Computed values

rev-vdW-DF2 gives Al(CH3CH(CH2)CH3)(Me-amd) adsorbed on Al/Cu-terminated θ-CuAl2(101) (Me-amd: N,N'-dimethylacetamidinate) a maximum C-N bond length within the adsorbate of 1.48 Å.